Simulation summary

| crystal | case | theory | remark | initial-state In 1s core-level shift (CLS) from the mean In binding energy in the defect-free film [eV] | ΔE_B(In 1s, initial state) with respect to the same site in the defect-free cell [eV] |
|---|---|---|---|---|---|
| amorphous InGaZnO4 generated with a cooling rate of 3 K/ps | In atom (bonded to 6 O; 3.53 Å from the defect) at an O vacancy (charge +2; the missing O was bonded to 2 In and 1 Ga; nearest metals In at 2.0 Å, Ga at 2.1 Å, Ga at 2.5 Å, In at 2.7 Å and Ga at 3.3 Å) | DFT-r2SCAN | not checked against measurements; a learned potential made the glass; without the cell's charged background, about 0.2 eV higher per unit of positive charge; with the core hole its sign may differ | -0.51 | -0.07 |
| amorphous In-Zn oxide (In:Zn = 1:1) | In atom (bonded to 6 O; 3.55 Å from the defect) at interstitial H (charge -1; as a hydroxyl; nearest metals Zn at 2.5 Å, Zn at 2.6 Å, Zn at 2.7 Å, In at 2.9 Å and Zn at 3.2 Å) | DFT-r2SCAN | not checked against measurements; a learned potential made the glass; it may ionize in a larger cell; metals trap two of the electrons, and in HSE06 such forms are almost never as stable as charge +1; without the cell's charged background, about 0.2 eV higher per unit of positive charge; with the core hole its sign may differ | 0.00 | -0.08 |
| amorphous In-Ga oxide (In:Ga = 3:1) | In atom (bonded to 6 O; to 5 O without the defect; 2.80 Å from the defect) at interstitial H (charge -1; as a hydroxyl; nearest metals Ga at 2.3 Å, In at 2.7 Å, In at 2.8 Å, In at 2.9 Å and In at 3.1 Å) | DFT-r2SCAN | not checked against measurements; a learned potential made the glass; metals trap two of the electrons, and in HSE06 such forms are almost never as stable as charge +1; includes a lasting rearrangement of the glass; without the cell's charged background, about 0.2 eV higher per unit of positive charge; with the core hole its sign may differ | -0.31 | -0.32 |
| a-InZnO (In:Zn = 1:2) | In atom (bonded to 3 O and 2 H; to 5 O without the defect; 1.86 Å from the defect) at an O vacancy with two H 4.1 and 4.2 Å away (charge 0; as two H on metals; the missing O was bonded to 4 In; the metals nearest to the vacant site are In at 2.3 Å, In at 2.6 Å, In at 2.6 Å, In at 2.8 Å and Zn at 3.0 Å) | DFT-r2SCAN | not checked against measurements; a learned potential made the glass; with the core hole its sign may differ | 0.38 | 0.14 |
| a-InZnO (In:Zn = 2:1) | In atom (bonded to 5 O; 3.73 Å from the defect) at an O vacancy holding one H (charge -1; as H on metal; the missing O was bonded to 3 In; nearest metals In at 1.8 Å, In at 2.1 Å, In at 2.7 Å, In at 3.5 Å and In at 3.6 Å) | DFT-r2SCAN | not checked against measurements; a learned potential made the glass; it may ionize in a larger cell; metals trap two of the electrons, and in HSE06 such forms are almost never as stable as charge +1; without the cell's charged background, about 0.2 eV higher per unit of positive charge; with the core hole its sign may differ | 0.16 | -0.02 |
| amorphous In-Ga oxide (In:Ga = 1:1) | In atom (bonded to 5 O; to 6 O without the defect; 4.00 Å from the defect) at an O vacancy (charge +2; the missing O was bonded to 2 In and 2 Ga; nearest metals Ga at 2.0 Å, Ga at 2.1 Å, In at 2.4 Å, In at 2.5 Å and Ga at 3.2 Å) | DFT-r2SCAN | not checked against measurements; a learned potential made the glass; without the cell's charged background, about 0.2 eV higher per unit of positive charge; with the core hole its sign may differ | 0.42 | 0.21 |
| amorphous mixed oxide of indium, gallium and zinc in the atomic proportions 2:3:1 | In atom (bonded to 6 O; 2.40 Å from the defect) at interstitial H (charge -1; as a hydroxyl; nearest metals Ga at 2.1 Å, Ga at 2.3 Å, In at 2.4 Å, Zn at 2.7 Å and Zn at 3.2 Å) | DFT-r2SCAN | not checked against measurements; a learned potential made the glass; the structure isn't a minimum in HSE06; metals trap two of the electrons, and in HSE06 such forms are almost never as stable as charge +1; without the cell's charged background, about 0.2 eV higher per unit of positive charge; with the core hole its sign may differ | -0.18 | 0.07 |
| a-InGaO (In:Ga = 2:1) | In atom (with a share of the trapped electrons; neighbours O at 2.12, 2.21, 2.26, 2.31 and 2.48 Å; nearest metal Ga at 2.77 Å; 2.0 Å from the defect) at an O vacancy (charge 0; the missing O was bonded to 2 In and 1 Ga; nearest metals Ga at 1.6 Å, In at 2.0 Å, In at 2.6 Å, In at 3.1 Å and In at 3.4 Å) | DFT-r2SCAN | not checked against measurements; a learned potential made the glass; with the core hole its sign may differ | 0.34 | 0.24 |
| amorphous mixed oxide of indium, gallium and zinc in the atomic proportions 2:1:3 | In atom (bonded to 6 O; 3.71 Å from the defect) at an O vacancy holding two H (charge 0; as two H on metals; the missing O was bonded to 2 In and 2 Zn; nearest metals In at 2.2 Å, In at 2.2 Å, Zn at 2.4 Å, Zn at 3.1 Å and Zn at 3.1 Å) | DFT-r2SCAN | not checked against measurements; a learned potential made the glass; with the core hole its sign may differ | 0.25 | -0.05 |
| amorphous mixed oxide of indium, gallium and zinc in the atomic proportions 5:1:3 | In atom (bonded to 6 O; 3.95 Å from the defect) at an O vacancy holding one H (charge +1; as H on metal; the missing O was bonded to 2 In and 2 Zn; nearest metals In at 1.9 Å, Zn at 2.0 Å, Zn at 2.4 Å, In at 2.6 Å and Ga at 3.5 Å) | DFT-r2SCAN | not checked against measurements; a learned potential made the glass; without the cell's charged background, about 0.2 eV higher per unit of positive charge; with the core hole its sign may differ | -0.10 | 0.10 |
| In2O3 in the amorphous state | In atom (bonded to 6 O; 2.82 Å from the defect) at interstitial H (charge +1; as a hydroxyl; nearest metals In at 2.6 Å, In at 2.7 Å, In at 2.8 Å, In at 2.9 Å and In at 2.9 Å) | DFT-r2SCAN | not checked against measurements; a learned potential made the glass; without the cell's charged background, about 0.2 eV higher per unit of positive charge; with the core hole its sign may differ | 0.13 | 0.07 |
| amorphous mixed oxide of indium, gallium and zinc in the atomic proportions 5:1:6 | In atom (bonded to 5 O; 3.27 Å from the defect) at interstitial H (charge -1; as H on metal; nearest metals In at 1.8 Å, Ga at 2.2 Å, Zn at 2.6 Å, Zn at 2.7 Å and Ga at 2.9 Å) | DFT-r2SCAN | not checked against measurements; a learned potential made the glass; usually not the lowest form at this charge; without the cell's charged background, about 0.2 eV higher per unit of positive charge; with the core hole its sign may differ | 0.39 | 0.08 |
| amorphous mixed oxide of indium, gallium and zinc in the atomic proportions 3:1:2 | In atom (bonded to 6 O; 2.59 Å from the defect) at interstitial H (charge -1; as a hydroxyl; nearest metals In at 2.5 Å, In at 2.6 Å, Zn at 2.6 Å, Zn at 2.7 Å and Zn at 2.7 Å) | DFT-r2SCAN | not checked against measurements; a learned potential made the glass; metals trap two of the electrons, and in HSE06 such forms are almost never as stable as charge +1; includes a lasting rearrangement of the glass; without the cell's charged background, about 0.2 eV higher per unit of positive charge; with the core hole its sign may differ | -0.32 | 0.17 |